DFT results

compound  system  method  remark  result
Ge(100)-(2×1):Br with one Br per dimer atom  etch step (*Ge)2(*GeBr)GeBr + H2O(g) + H2O(g) → (*Ge)2(*GeBr)Ge(OH) + HBr(g) + H2O(g) (H2O replacing Br, with a second H2O as the proton's relay), cell area 1.28 nm²  RPBE//r2SCAN+rVV10  not checked against measurements  total adsorption energy of the two co-adsorbed reactants (negative for exothermic adsorption) 0.37 eV; energy of the separated products relative to the separated reactants 0.56 eV; energy of reaction from infinitely separated reactants to surface-bound products prior to desorption 0.49 eV; energy cost of releasing both volatile products from the surface into the gas phase 0.07 eV
amorphous InGaZnO_x (In/Ga/Zn molar ratio 3/1/1)  Zn atom (bonded to 4 O; 3.26 Å from the defect) at interstitial H (charge -1; as a hydroxyl; nearest metals Ga at 2.5 Å, In at 2.6 Å, In at 2.7 Å, Zn at 2.8 Å and In at 2.8 Å)  HSE06 on r2SCAN geometries  such values missed their lab check; a learned potential made the glass; it may ionize in a larger cell; metals trap two of the electrons, and in HSE06 such forms are almost never as stable as charge +1  ⁶⁷Zn quadrupole coupling C_Q (eQV_zz/h) -27.8 MHz
reaction Al(CH3CH(CH2)CH3)* + H* → Al* + CH3CH(CH3)CH3* on Al/Cu-terminated η2-CuAl(001) (axes b < c < a)  -  harmonic transition-state theory on r2SCAN+rVV10//rev-vdW-DF2  the same calculation in rev-vdW-DF2 missed its lab check on barriers; a lower minimum lies just before the saddle  log10 of the forward rate constant in s⁻¹ at 200 °C, per site at unit coverages 0.2; log10 of the forward rate constant in s⁻¹ at 300 °C, per site at unit coverages 2.4; log10 of the forward rate constant in s⁻¹ at 400 °C, per site at unit coverages 3.9
B_Si substitution at the coincidence-site-lattice interface between tetragonal MoSi$_{2}$(110) and bcc Ta(110)  one solute atom per 1.06 nm², with Ta strained 1.4% and -3.1% to fit a 3:7 surface-cell match at 24.7° rotation  DFT (PBEsol)  the same calculation in r2SCAN missed its lab check; an idealized interface, with no sites tried inside the Ta; the conductor would break within itself first  ΔW$_{sep}$ per solute atom (Rice-Wang), solute on the Ta fracture surface, negative for embrittlement -0.17 eV